With transition-state theory on rev-vdW-DF2//r2SCAN+rVV10, we obtain for the reaction OH* + EtOH → OEt* + H2O (EtOH = ethanol) on OH-terminated amorphous HfO₂ (6.7 OH nm⁻²) (1.19 nm² cell, gas at 10 Pa) (remark: this method missed its lab check on sticking probabilities; one patch of a glass that a learned potential made) a log10(r_net / s⁻¹) per site at 150 °C, competing reactions neglected of 4.2, a log10(r_net / s⁻¹) per site at 250 °C, competing reactions neglected of 4.1, a log10(r_net / s⁻¹) per site at 350 °C, competing reactions neglected of 3.8 and a log10(r_net / s⁻¹) per site at 450 °C, competing reactions neglected of 3.4.
With transition-state theory on r2SCAN+rVV10, we obtain for the reaction Ta(NMe2)5 → C10H29N5Ta* + H* (by C-H scission; Ta(NMe2)5 = pentakis(dimethylamido)tantalum) at a full inhibitor layer of butanethiol (bound by BuSH → C4H9S* + ½ H2; 5.7 per nm²) on clean Ru(0001) (1.57 nm² cell, gas at 10 Pa) (remark: not checked against measurements; a surface atom is drawn up, over an unknown barrier; from a constrained structure, not a true saddle; the final products' energy is unknown; with estimated vibrations) a log10(r_net / s⁻¹) per site at 150 °C, competing reactions neglected of -73.5, a log10(r_net / s⁻¹) per site at 250 °C, competing reactions neglected of -60.7 and a log10(r_net / s⁻¹) per site at 350 °C, competing reactions neglected of -51.9.
With transition-state theory on optB88-vdW//r2SCAN+rVV10, we obtain for the reaction O-H* + MoO2Cl2 → O-MoO2Cl* + HCl at a full inhibitor layer of bis(dimethylamino)dimethylsilane (bound by SiMe2(NMe2)2 + H* → SiC4H12N* + C2H7N; 2.0 per nm²) on β-Si3N4(0001) with 6.0 OH and 6.0 NH per nm² (1.50 nm² cell, gas at 10 Pa) (remark: not checked against measurements; an unconfirmed saddle; the slab has a lower form; with estimated vibrations) a log10(r_net / s⁻¹) per site at 250 °C, competing reactions neglected of -11.3, a log10(r_net / s⁻¹) per site at 400 °C, competing reactions neglected of -9.1 and a log10(r_net / s⁻¹) per site at 550 °C, competing reactions neglected of -7.7.
Calculations on the reaction [C4H10O3P]H* + HfCl4 → [C4H10O3P]HfCl3* + HCl at a full inhibitor layer of butylphosphonic acid (bound by BuPO3H2 + OH* → PC4H10O3* + H2O; 4.5 per nm²), less one molecule per cell, on hydroxylated monoclinic ZrO2(-111), with 4.5 bridging OH per nm² (1.33 nm² cell, gas at 10 Pa) with transition-state theory on ωB97M-V//r2SCAN+rVV10 (remark: not checked against measurements; a chelated product may be lower; an unconfirmed saddle; the reference layer relaxed to a lower form; with estimated vibrations) yield a log10(r_net / s⁻¹) per site at 150 °C, competing reactions neglected of -1.8, a log10(r_net / s⁻¹) per site at 250 °C, competing reactions neglected of -1.6 and a log10(r_net / s⁻¹) per site at 350 °C, competing reactions neglected of -1.4.
Calculations on the reaction PH3 → PH2* + H* (with the H going to the surface's O, opening one of the surface's Si-O bonds) on OH-terminated amorphous SiO₂ (4.1 OH nm⁻²) (1.45 nm² cell, gas at 10 Pa) with transition-state theory on optB88-vdW//r2SCAN+rVV10 (remark: r2SCAN+rVV10 missed its lab check on sticking probabilities; one patch of a glass that a learned potential made; the product can fall back, so it assumes a further step that takes 1 s; the slab has a lower form) yield a log10(r_net / s⁻¹) per site at 150 °C, competing reactions neglected of -21.2, a log10(r_net / s⁻¹) per site at 250 °C, competing reactions neglected of -18.5, a log10(r_net / s⁻¹) per site at 350 °C, competing reactions neglected of -17.3 and a log10(r_net / s⁻¹) per site at 450 °C, competing reactions neglected of -16.4.
Calculations on the reaction AlMe3 → AlMe2* + Me* (AlMe3 = trimethylaluminium) at a full inhibitor layer of bis(dimethylamino)dimethylsilane (bound by SiMe2(NMe2)2 + H* → SiC4H12N* + C2H7N; 1.8 per nm²) on OH-terminated amorphous Al₂O₃ (7.2 OH nm⁻²) (1.11 nm² cell, gas at 10 Pa) with transition-state theory on rev-vdW-DF2//r2SCAN+rVV10 (remark: not checked against measurements; from a constrained structure, not a true saddle; one patch of a glass that a learned potential made; the product can fall back, so it assumes a further step that takes 1 s; the slab has a lower form; the true top may be higher; with estimated vibrations) yield a log10(r_net / s⁻¹) per site at 150 °C, competing reactions neglected of -11.1, a log10(r_net / s⁻¹) per site at 250 °C, competing reactions neglected of -10.5 and a log10(r_net / s⁻¹) per site at 350 °C, competing reactions neglected of -11.3.
With transition-state theory on r2SCAN+rVV10, we obtain for the reaction [C12H28NSi]* + Hf(NMe2)4 → NMe2* + [C12H28NSi]Hf(NMe2)3* (Hf(NMe2)4 = tetrakis(dimethylamido)hafnium) at a full inhibitor layer of (dimethylamino)dimethyl(octyl)silane (bound by SiMe2(nOct)(NMe2) → SiC12H28N* + ½ H2; 1.3 per nm²) on clean Cu(111) (1.48 nm² cell, gas at 10 Pa) (remark: not checked against measurements; an unconfirmed saddle; the product can fall back, so it assumes a further step that takes 1 s; with estimated vibrations) a log10(r_net / s⁻¹) per site at 150 °C, competing reactions neglected of -24.1, a log10(r_net / s⁻¹) per site at 250 °C, competing reactions neglected of -23.0 and a log10(r_net / s⁻¹) per site at 350 °C, competing reactions neglected of -22.3.
With transition-state theory on optB88-vdW//r2SCAN+rVV10, we obtain for the reaction Mo(PhEt)2 → C16H19Mo* + H* (by C-H scission; Mo(PhEt)2 = bis(ethylbenzene)molybdenum) at a full inhibitor layer of trimethoxy(propyl)silane (bound by Si(nPr)(OMe)3 → SiC5H13O2* + CH2O* + ½ H2; 2.0 per nm²) on bare W(110) (1.48 nm² cell, gas at 10 Pa) (remark: not checked against measurements; assumes that the H is carried off; the inhibitors move aside, over an unknown barrier; with estimated vibrations) a log10(r_net / s⁻¹) per site at 150 °C, competing reactions neglected of -15.2, a log10(r_net / s⁻¹) per site at 250 °C, competing reactions neglected of -12.9 and a log10(r_net / s⁻¹) per site at 350 °C, competing reactions neglected of -11.2.
Calculations on the reaction AlMe2(OiPr) → AlMe(OiPr)* + Me* (AlMe2(OiPr) = isopropoxodimethylaluminium) on bare TiN(100) slab (1.16 nm² cell, gas at 10 Pa) with transition-state theory on r2SCAN+rVV10 (remark: this method missed its lab check on sticking probabilities; the product can fall back, so it assumes a further step that takes 1 s; with estimated vibrations) yield a log10(r_net / s⁻¹) per site at 150 °C, competing reactions neglected of -16.5, a log10(r_net / s⁻¹) per site at 250 °C, competing reactions neglected of -13.5, a log10(r_net / s⁻¹) per site at 350 °C, competing reactions neglected of -11.5 and a log10(r_net / s⁻¹) per site at 450 °C, competing reactions neglected of -10.0.
With transition-state theory on HSE06-D3(BJ)//r2SCAN+rVV10, we obtain for the reaction RuCp2 → Ru(C5H5)* + C5H5* (RuCp2 = bis(cyclopentadienyl)ruthenium) on OH-terminated amorphous Ta₂O₅ (4.7 OH nm⁻²) (1.27 nm² cell, gas at 10 Pa) (remark: r2SCAN+rVV10 missed its lab check on sticking probabilities; one patch of a glass that a learned potential made; the product can fall back, so it assumes a further step that takes 1 s; the saddle may be that of another motion; the slab has a lower form; with estimated vibrations) a log10(r_net / s⁻¹) per site at 150 °C, competing reactions neglected of -27.9, a log10(r_net / s⁻¹) per site at 250 °C, competing reactions neglected of -23.8, a log10(r_net / s⁻¹) per site at 350 °C, competing reactions neglected of -22.1 and a log10(r_net / s⁻¹) per site at 450 °C, competing reactions neglected of -21.0.
With transition-state theory on rev-vdW-DF2//r2SCAN+rVV10, we obtain for the reaction [C2H3N3]* + Mo(CO)6 → [C2H3N3]Mo(CO)5* + CO at a full inhibitor layer of 1,2,4-triazole (bound by triazole → C2H3N3*; 2.6 per nm²) on clean Mo(110) (1.54 nm² cell, gas at 10 Pa) (remark: not checked against measurements; from a constrained structure, not a true saddle; with estimated vibrations) a log10(r_net / s⁻¹) per site at 150 °C, competing reactions neglected of -7.9, a log10(r_net / s⁻¹) per site at 250 °C, competing reactions neglected of -6.8 and a log10(r_net / s⁻¹) per site at 350 °C, competing reactions neglected of -6.0.
With transition-state theory on optB88-vdW//r2SCAN+rVV10, we obtain for the reaction N-H* + PH2(tBu) → N-PH(tBu)* + H2 (PH2(tBu) = (tert-butyl)phosphine) on amorphous Si2N2O with 1.7 NH2, 3.4 OH and 3.4 NH per nm² (1.18 nm² cell, gas at 10 Pa) (remark: r2SCAN+rVV10 missed its lab check on sticking probabilities; its edge-sharing tetrahedra may be unusually reactive; one patch of a glass that a learned potential made; the slab has a lower form; with estimated vibrations) a log10(r_net / s⁻¹) per site at 150 °C, competing reactions neglected of -20.3, a log10(r_net / s⁻¹) per site at 250 °C, competing reactions neglected of -16.5, a log10(r_net / s⁻¹) per site at 350 °C, competing reactions neglected of -13.9 and a log10(r_net / s⁻¹) per site at 450 °C, competing reactions neglected of -12.0.
With transition-state theory on r2SCAN+rVV10, we obtain for the reaction [C5H7O2]* + HfCl4 → Cl* + [C5H7O2]HfCl3* at a full inhibitor layer of acetylacetone (enol) (bound by Hacac + OH* → C5H7O2* + H2O; 2.8 per nm²) on model native oxide of Cu: Cu₂O(100), bridging OH coverage 5.6 per nm² (1.43 nm² cell, gas at 10 Pa) (remark: not checked against measurements; a product has no bond to the surface, and might desorb; from a constrained structure, not a true saddle; other bonds change too; the product can fall back, so it assumes a further step that takes 1 s; with estimated vibrations) a log10(r_net / s⁻¹) per site at 150 °C, competing reactions neglected of -0.4, a log10(r_net / s⁻¹) per site at 250 °C, competing reactions neglected of -2.3 and a log10(r_net / s⁻¹) per site at 350 °C, competing reactions neglected of -3.9.
Calculations on the reaction Ru(EtCp)2 → C14H17Ru* + H* (by C-H scission, on the surface's metal atoms; Ru(EtCp)2 = bis(ethylcyclopentadienyl)ruthenium) at a full inhibitor layer of (dimethylamino)trimethylsilane (bound by SiMe3(NMe2) + H* → SiC3H9* + C2H7N; 2.5 per nm²), less one molecule per cell, on disordered RuO₂ adlayer on Ru(0001) with surface OH coverage of 3.8 per nm² (model of native RuOx on Ru) (1.57 nm² cell, gas at 10 Pa) with transition-state theory on rev-vdW-DF2//r2SCAN+rVV10 (remark: not checked against measurements; from a constrained structure, not a true saddle; its electronic state is in doubt; one patch of a glass that a learned potential made; other bonds change too; the product can fall back, so it assumes a further step that takes 1 s; with estimated vibrations) yield a log10(r_net / s⁻¹) per site at 150 °C, competing reactions neglected of -15.6, a log10(r_net / s⁻¹) per site at 250 °C, competing reactions neglected of -15.5 and a log10(r_net / s⁻¹) per site at 350 °C, competing reactions neglected of -15.5.
Calculations on the reaction Ru(PhEt)(Et-chd·H)* + H2 → RuH(PhEt)(Et-chd·H)* + H* (with that H on an atom that held the fragment) on amorphous TiO₂ (4.1 OH/nm²) after the reaction O-H* + Ru(PhEt)(Et-chd) → O-Ru(PhEt)(Et-chd·H)* (1.46 nm² cell, gas at 10 Pa) with transition-state theory on rev-vdW-DF2//r2SCAN+rVV10 (remark: not checked against measurements; a by-product's leaving isn't counted; a lower path may exist; a product has no bond to the surface, and might desorb; one patch of a glass that a learned potential made; other bonds change too; the precursor's own reaction is doubtful; the product can fall back, so it assumes a further step that takes 1 s; with estimated vibrations) yield a log10(r_net / s⁻¹) per site at 150 °C, competing reactions neglected of -10.6, a log10(r_net / s⁻¹) per site at 250 °C, competing reactions neglected of -9.4, a log10(r_net / s⁻¹) per site at 350 °C, competing reactions neglected of -9.5 and a log10(r_net / s⁻¹) per site at 450 °C, competing reactions neglected of -9.6.